Calculations on 0.9 O/nm² adsorbed on the initially bare 4H-SiC (11-20) surface (A = 1.07 nm² per surface cell) with rev-vdW-DF2//r²SCAN+rVV10 (remark: a rebuilt layer, which a real surface needn't reach; r2SCAN+rVV10 missed its lab check on level shifts; this coverage is unstable against its neighbours, or a lower structure was missed) yield a shift of the vacuum level from the unmodified surface (against the potential deep in the slab) of -0.08 eV.
Calculations on oxygen vacancy near the Al₂SiO₅/GaN(0001) interface (1.1 Å into a-Al₂SiO₅ from interface 2, N-face GaN(000-1)/a-Al₂SiO₅, site bonded to 2 Al and 1 Si) with HSE06 (remark: one site in one model) yield a net spin moment (charge state +1) of 1 μB, a shortest distance across the vacancy, Al-Al (charge state +1) of 2.87 Å and a largest Hirshfeld spin of one atom, on Al (charge state +1) of 0.19 μB.